Computed values

Crystal, Space group, Case, Functional, Remark, Result
tetragonal cesium azide, I4/mcm, -, r2SCAN, -, static dielectric constant ε_0 5.7
α-barium pyrophosphate, -, -, r2SCAN, -, high-frequency dielectric constant ε_∞ 2.62; vibrational part of the static dielectric constant 5.05; optical refractive index 1.62; optical anisotropy Δn 0.005; below-bandgap Fresnel reflectance 0.056; electronic polarizability 15.2 Å³ per formula unit
GeSb2Se4, R-3m, positive charge carriers (holes), r2SCAN with spin–orbit coupling, "The undoped crystal's own electrons and holes change the coefficient by 10 μV/K or more up to 10¹⁹ per cm³ at 600 K and up to 10¹⁹ at 900 K, and the second set's often at heavier doping and lower temperature too. Those values hang on the gap, and on giving electrons and holes the same relaxation time. r2SCAN usually makes a gap too narrow. HSE06 gives these bands a gap of 0.30 eV", peak τ-scaled power factor σS²/τ at 300 K under the constraint abs(S) ≥ 100 μV K⁻¹ 17 ×10¹⁰ W/(m K² s)
WO2(SeO3), Cc, -, r2SCAN, signs depend on the cell's orientation, d11 18.3 pC/N; d12 -0.2 pC/N; d13 3.1 pC/N; d15 1.6 pC/N; d24 9.4 pC/N; d26 23.9 pC/N
Ti3B4, Immm, at 600 K, r2SCAN, -, 3rd-order/2nd-order force ratio in percent for thermal displacements with classical statistics 17; percentage share of four-phonon interactions in the scattering of heat-conducting phonons 2; percent of lattice heat conduction due to interband phonon tunneling 1
In2Ti2O7, C2/m, for T = 300 K, r2SCAN, -, frequency ω at which the normalized cumulative κ_L of 100 nm grains reaches 50% 72 cm-1; frequency ω at which the normalized cumulative κ_L of 100 nm grains reaches 90% 271 cm-1
Ti(SO4)2 (titanium(IV) sulfate), R3, -, r2SCAN, -, valence-band Fröhlich constant 11.1; mean energy of the longitudinal polar phonons 84 meV
SrCrVO5, C2/c, -, r2SCAN+U and HSE06, -, centre of the most intense infrared absorption band 594 cm-1; I_IR of the strongest band 1959 km/mol; total infrared intensity 7780 km/mol; maximum polar LO phonon wavenumber 914 cm-1